Computed values

Crystal	Space group	System	measured	Functional	Result
TiNi3	R-3m	-	-	r2SCAN	mass density 8.16 g/cc; energy above the convex hull of competing phases -96 meV/atom; cohesive energy per atom 5.12 eV/atom; N(E<sub>F</sub>) 0.24 per eV per atom
BaGaF5	P212121	-	-	r2SCAN	mass density 5.15 g/cc; energy above the convex hull of competing phases -77 meV/atom; cohesive energy per atom 4.85 eV/atom
CaHgZrF<sub>6</sub>	F-43m	-	-	r2SCAN	mass density 4.51 g/cc; cohesive energy per atom 5.07 eV/atom
LiMnCrF<sub>6</sub>	C2/c	-	LiMnCrF6 (trigonal, P321): density = 3.698 g/cm³ (X-ray density)	PBE	mass density 2.86 g/cc; energy above the convex hull of competing phases 30 meV/atom; cohesive energy per atom 4.43 eV/atom
YNbN<sub>2</sub>	P6<sub>3</sub>/mmc	-	-	r2SCAN	mass density 7.16 g/cc; cohesive energy per atom 6.68 eV/atom
BaS4SeTh2	I4/mcm, tetragonal	-	-	r2SCAN	mass density 6.28 g/cc; energy above the convex hull of competing phases 94 meV/atom; cohesive energy per atom 5.80 eV/atom
lanthanum yttrium oxide	R-3	-	-	r2SCAN	mass density 5.71 g/cc; energy above the convex hull of competing phases 58 meV/atom; cohesive energy per atom 7.03 eV/atom
L21 TiMnCo<sub>2</sub>	-	-	-	r2SCAN	mass density 7.33 g/cc; energy above the convex hull of competing phases -27 meV/atom; cohesive energy per atom 4.72 eV/atom; N(E<sub>F</sub>) 0.36 per eV per atom
NaAlTiO<sub>4</sub>	Pm	spin polarization neglected	-	r2SCAN	mass density 3.89 g/cc; cohesive energy per atom 5.95 eV/atom
NaScF4	I41/amd	-	-	r2SCAN	mass density 3.50 g/cc; cohesive energy per atom 5.25 eV/atom
NaSiBO<sub>4</sub>	Pc	-	-	PBE	mass density 2.69 g/cc; cohesive energy per atom 5.98 eV/atom
BaThO3	Imma	-	BaThO3 (cubic perovskite, Pm-3m): density = 7.63 g/cm³ (theoretical density)	r2SCAN	mass density 7.56 g/cc; cohesive energy per atom 6.92 eV/atom
ZrVSe<sub>2</sub>	P-3m1	-	-	r2SCAN	mass density 6.49 g/cc; cohesive energy per atom 5.04 eV/atom; N(E<sub>F</sub>) 0.481 per eV per atom
Hg<sub>3</sub>Te<sub>2</sub>S	Imm2	-	-	HSEsol	mass density 7.99 g/cc; energy above the convex hull of competing phases 19 meV/atom
CoAl<sub>3</sub>O<sub>6</sub>	R3	-	-	r²SCAN+U	mass density 4.60 g/cc; energy above the convex hull of competing phases 18 meV/atom
RbLuF4	P21/m	-	-	PBEsol	mass density 6.53 g/cc
Fe<sub>3</sub>CoB<sub>2</sub>	Cmmm	-	-	r2SCAN	mass density 7.64 g/cc; cohesive energy per atom 5.41 eV/atom; N(E<sub>F</sub>) 0.547 per eV per atom
palladium thiophosphate	P-3m1	-	-	PBE	mass density 3.05 g/cc; energy above the convex hull of competing phases -57 meV/atom; cohesive energy per atom 3.62 eV/atom
KCrCl<sub>3</sub>	C2/c	-	-	r²SCAN+U+rVV10	mass density 2.62 g/cc; energy above the convex hull of competing phases 12 meV/atom
LiCuO	I4/mmm	-	-	r2SCAN	mass density 4.27 g/cc; cohesive energy per atom 4.07 eV/atom
Tb<sub>3</sub>Mg<sub>11</sub>Ru<sub>2</sub>	P4/mmm	-	-	r2SCAN	mass density 4.33 g/cc; N(E<sub>F</sub>) 0.416 per eV per atom
SrCuTeF	P4/nmm	-	-	r²SCAN+rVV10	mass density 6.09 g/cc; energy above the convex hull of competing phases -2 meV/atom; cohesive energy per atom 4.50 eV/atom
Mg<sub>3</sub>V<sub>2</sub>O<sub>5</sub>	P2<sub>1</sub>/m	-	-	r2SCAN	mass density 4.45 g/cc; energy above the convex hull of competing phases 13 meV/atom; cohesive energy per atom 5.54 eV/atom
Co2F6Na	P1, triclinic	-	-	r²SCAN+U	mass density 3.75 g/cc; energy above the convex hull of competing phases 39 meV/atom
β-titanium tribromide	P6<sub>3</sub>/mcm	-	TiBr3 (phase not stated): density = 4.24 g/cm³ (293 K, pycnometry), cohesive energy = 3.41 eV per atom (heats of formation)	r²SCAN+rVV10	mass density 4.23 g/cc; energy above the convex hull of competing phases -82 meV/atom; cohesive energy per atom 3.78 eV/atom
Ba<sub>2</sub>BiRuO<sub>6</sub>	R-3	-	-	r2SCAN	mass density 7.42 g/cc; energy above the convex hull of competing phases -12 meV/atom; cohesive energy per atom 5.02 eV/atom
LiBiTe<sub>2</sub>	P-3m1	-	-	rev-vdW-DF2	mass density 6.67 g/cc; energy above the convex hull of competing phases 8 meV/atom
RaMgAcTaO<sub>6</sub>	R-3m	-	-	r2SCAN	mass density 9.19 g/cc; energy above the convex hull of competing phases 20 meV/atom; cohesive energy per atom 6.51 eV/atom
Rb<sub>2</sub>HgSe<sub>2</sub>	Ibam	-	-	r2SCAN	mass density 4.90 g/cc; energy above the convex hull of competing phases -30 meV/atom; cohesive energy per atom 2.40 eV/atom
SnS<sub>4</sub>	P-1	-	-	r²SCAN+rVV10	mass density 3.31 g/cc; energy above the convex hull of competing phases 21 meV/atom; cohesive energy per atom 3.45 eV/atom
ZnMn2O4F2	P42/mnm	-	-	PBE	mass density 4.96 g/cc; energy above the convex hull of competing phases 139 meV/atom; cohesive energy per atom 4.38 eV/atom
K<sub>2</sub>LiAlSb<sub>2</sub>	Ibam	-	-	PBE	mass density 3.21 g/cc; energy above the convex hull of competing phases -68 meV/atom; cohesive energy per atom 2.56 eV/atom